{"formula": "ScCoNiSi2", "sg": "P4/nmm", "xc": "r2SCAN", "theoretical density [g cm⁻³]": 5.36, "energy of cohesion [eV atom⁻¹]": 5.31, "density of states at the Fermi energy [per eV per atom]": 0.479}
{"formula": "HfMoRu2P2", "sg": "P2_1/m", "xc": "PBEsol", "theoretical density [g cm⁻³]": 10.67, "density of states at the Fermi energy [per eV per atom]": 0.55}
{"formula": "V3W2Si3", "sg": "P6_3/mcm", "xc": "r2SCAN", "theoretical density [g cm⁻³]": 8.72, "E_hull (compound itself excluded from the hull) [meV per atom]": 183, "energy of cohesion [eV atom⁻¹]": 5.79, "density of states at the Fermi energy [per eV per atom]": 0.51}
{"formula": "LiSbTeO6", "sg": "R3", "xc": "optB86b-vdW", "theoretical density [g cm⁻³]": 5.80, "E_hull (compound itself excluded from the hull) [meV per atom]": 32}
{"formula": "ZnAl3As4", "sg": "P6_3mc", "xc": "r2SCAN", "theoretical density [g cm⁻³]": 4.07, "energy of cohesion [eV atom⁻¹]": 3.41, "density of states at the Fermi energy [per eV per atom]": 0.419}
{"formula": "ScSiTe", "sg": "Cmcm", "xc": "PBE", "theoretical density [g cm⁻³]": 4.28, "E_hull (compound itself excluded from the hull) [meV per atom]": 159, "energy of cohesion [eV atom⁻¹]": 4.41, "density of states at the Fermi energy [per eV per atom]": 0.45}
{"formula": "Ag2ZnTiO4", "sg": "C2/m", "xc": "r²SCAN+rVV10", "theoretical density [g cm⁻³]": 6.59, "E_hull (compound itself excluded from the hull) [meV per atom]": 3, "energy of cohesion [eV atom⁻¹]": 4.79}
{"formula": "parkerite (Ni3Bi2S2)", "xc": "r2SCAN", "theoretical density [g cm⁻³]": 8.48, "E_hull (compound itself excluded from the hull) [meV per atom]": -10, "energy of cohesion [eV atom⁻¹]": 3.81, "density of states at the Fermi energy [per eV per atom]": 0.29, "measured": "Ni3Bi2S2 (parkerite, Pmc21): density = 8.4 g/cm³"}